DFT results

* TiVB3 (Pmma): DFT-r2SCAN theoretical energy band gap 0.00 eV
* umangite (Cu₃Se₂): DFT-PBE theoretical energy band gap 0.00 eV
* ThBe2C2 (Fddd): DFT-PBE theoretical energy band gap 0.00 eV
* Ta4NiP (P4/mcc): DFT-r2SCAN theoretical energy band gap 0.00 eV